MgCeTlS3 in Pnma, #62 was studied in r2SCAN+rVV10, where its nearest neighbours (Mg–S) equals 2.40 Å, its nearest neighbours (Ce–S) equals 2.88 Å and its nearest neighbours (Tl–S) equals 3.02 Å.
Within DFT-r2SCAN, Zn2RhF8 in C2/m is found to have an other spins edge below the valence band top of 0.27 eV and an other spins edge above the conduction band bottom of 1.86 eV.
Within r2SCAN+rVV10, CuRb2CsCl5 in Ibam, #72 is found to have an electron density of states mass of 14 m_e, an effective density of conduction states at 300 K of 1.3e+21 per cm³, a distance to the next conduction band of its spin of 0.00 eV, a distance to the conduction bottom of the other spin of 4.34 eV, a hole mass of 4.5 m_e and a hole density of states mass of 3.1 m_e.
Within DFT-r2SCAN, Y2TiGaN in P4/mmm is found to have an absorption of a small sphere in water (400 to 700 nm) of 15 μm²/μm³ and an absorption of a small sphere in water (700 to 1350 nm) of 4.1 μm²/μm³.